First-principles data

DFT (r2SCAN) run on tetragonal LiHg2GaTe4 (I-4, No. 82) finished: single-crystal elastic constant C33 = 46.48 GPa, single-crystal elastic constant C44 = 18.30 GPa, isotropic Poisson ratio (VRH) = 0.317, polycrystalline longitudinal sound velocity = 2.910 km/s, polycrystalline transverse sound velocity = 1.506 km/s, Debye temperature from elastic constants = 157.3 K
DFT (PBEsol) run on hexagonal Pd5Cu (P-62m, No. 189) finished: single-crystal elastic constant C33 = 299.4 GPa, single-crystal elastic constant C44 = 40.67 GPa, isotropic Poisson ratio (VRH) = 0.386, polycrystalline longitudinal sound velocity = 4.726 km/s, polycrystalline transverse sound velocity = 2.037 km/s, Debye temperature from elastic constants = 283.3 K